First-principles data

| Formula | Space group | System | Theory | Calculated smallest direct gap [eV] |
|---|---|---|---|---|
| (010)-oriented Ga₂SSeTe surface | No. 9 | d_slab = 6.9 Å | r2SCAN-L | 1.193 |
| PbCd2SeTe2 | Cm | (010) surface, 4.5 Å film | HSE12s | 2.526 |
| RbHgBr3 | C2/m | (110) surface, 8.3 Å film | HSE12s | 3.877 |
| (001)-oriented BaCuBSe₃ surface | No. 12 | d_slab = 7.1 Å | HISS+SOC | 2.359 |